First-principles data

* NiB in I41/amd, (110) face, thickness t = 6.2 Å: DFT (LDA) calculated electronic band gap 0.00 eV; vs experimental value: bulk NiB (Cmcm): band gap = 0 eV (metallic, no gap)
* Ga4IrRu2Sr in R-3m, neutral native strontium interstitial (Sr_i), 32 atoms/cell: DFT-HSE06 electronic DOS in a window of about ±0.4 eV centered on the Fermi energy 0.385 states/eV per atom
* chalcopyrite-ordered GaInAs2, (110) face, thickness t = 6.2 Å: HSEsol (remark: doubtful: it includes the strain energy of another functional's geometry) specific surface energy 0.72 J/m²
* SnCu2Zr in P63/mmc: DFT-HSE06 electronic DOS in a window of about ±0.4 eV centered on the Fermi energy 0.192 states/eV per atom
* MoWTe4 in Cmm2, free-standing 2D crystal, layer count 2: MS1 average electron effective mass 0.38 m₀
* Au3Sn3Bi in R-3: TM (remark: doubtful: it includes the strain energy of another functional's geometry) ΔHf -0.01 eV/atom
* InSb2Se in P-1, (010) surface, 20.9 Å film: DFT-r2SCAN E_vac − E_VBM 4.92 eV
* Ta2W4Mo in Cm, neutral Mo-on-Ta antisite (next to 1 Mo, 2 Ta and 5 W), 28-atom cell: DFT-PBEsol electronic DOS in a window of about ±0.4 eV centered on the Fermi energy 0.433 states/eV per atom